Ba2GeN2 (P4_2/mbc)
functional: HSE06
calculated band gap: 0.31 eV

Na2In3Sn2B4N4 (P-6m2)
functional: PBEsol
calculated band gap: 0.00 eV

Cs4Li3TaAs4 (I-42m)
functional: HSE06
calculated band gap: 1.76 eV

Sr2GaRuO6 (I4/m)
functional: HSE06
calculated band gap: 2.28 eV

ZnBeSiO4 (R3), start: r²SCAN
functional: GW (G0W0 from r2SCAN)
calculated band gap: 7.44 eV

ZnSc3GaAl2O10 (P2_1/c)
functional: HSE06
calculated band gap: 4.78 eV

Li2AlF5 (Cmcm)
functional: HSE06
calculated band gap: 10.03 eV

CaPb2MgO6 (R3)
functional: HSE06
calculated band gap: 2.45 eV

Mg7Cu8CdP8 (P-4m2)
functional: HSE06
calculated band gap: 1.23 eV

YbPdAuIn (F-43m)
functional: PBEsol
calculated band gap: 0.00 eV

GdBi7MnGe7Te20 (Cm)
functional: HSE06
calculated band gap: 1.01 eV

RbKLiAlAs2 (Cmce)
functional: HSE06+D3
calculated band gap: 2.26 eV

PbTa2S4 (R32)
functional: HSE06
calculated band gap: 0.00 eV

Na2HgGeO4 (Pc)
functional: HSE06
calculated band gap: 2.88 eV

AgSbS2 (Pnma)
functional: HSE06
calculated band gap: 1.20 eV
experiment: AgSbS2 (phase not stated): band gap 1.73 eV

CaY3MgInSe8 (Pmc21)
functional: HSE06
calculated band gap: 2.72 eV